Computed values

Au(111)/Te2O5(001)
functional: r2SCAN+rVV10
shortest distance across the interface: 2.28 Å
potential step due to the interface dipole: -0.0194 eV

InSe on HfS2
functional: r2SCAN+rVV10 with HSE06 band edges
ΔEc (InSe relative to HfS2): 0.771 eV

SiS2(010)/KZnF3(100)
functional: r2SCAN+rVV10
work of separation per unit area: 0.381 J/m2
shortest distance across the interface: 2.66 Å
potential step due to the interface dipole: -1.26 eV

P63/mmc Zr(0001) on P-3m1 Nd2O2S(0001)
functional: r2SCAN+rVV10
remark: this method failed a lab check: work of separation
work of separation per unit area: 1.83 J/m2

Fm-3m TiN(100) on P-4m2 HgCdTe2(001) [zincblende (100)]
functional: r2SCAN+rVV10 with HSE06 band edges
remark: this method failed a lab check: a barrier's change between two metals on one substrate
n-type barrier height: -0.442 eV
p-type barrier height: 0.874 eV

Fe3Al(111)/SrF2(111)
functional: r2SCAN+rVV10 with HSE06 band edges
remark: this method failed a lab check: a barrier's change between two metals on one substrate
n-type barrier height: 2.23 eV
p-type barrier height: 6.84 eV

Na0.5Ag0.5TaO3/La0.5Bi0.5Ga0.75Sc0.25O3 heterojunction on AgNbO3(001)
functional: a dielectric-dependent hybrid with spin–orbit coupling
remark: this method failed a lab check: barrier for electrons
ΔEc (La0.5Bi0.5Ga0.75Sc0.25O3 relative to Na0.5Ag0.5TaO3): 0.427 eV

GaP(110)/BAs(110) heterostructure
functional: r2SCAN+rVV10 with HSE06 band edges
ΔEv (GaP relative to BAs): -0.736 eV
ΔEc (GaP relative to BAs): -0.277 eV

SrZnF4(001)/MgAs4(101)
functional: r2SCAN+rVV10
work of separation per unit area: 0.769 J/m2
shortest distance across the interface: 1.89 Å
potential step due to the interface dipole: -0.234 eV

CaF2(110)/BaSiN2(010) heterostructure
functional: r2SCAN+rVV10 with HSE06 band edges
ΔEv (CaF2 relative to BaSiN2): -5.78 eV
ΔEc (CaF2 relative to BaSiN2): -0.428 eV

Ti5Te8 in #12, (20-1) surface
functional: DFT (r2SCAN)
work function Φ: 4.2 eV

PaN(100)/HfRu(100)
functional: r2SCAN+rVV10
work of separation per unit area: 4.11 J/m2
shortest distance across the interface: 2.22 Å
contact potential difference V_CPD: -1.37 eV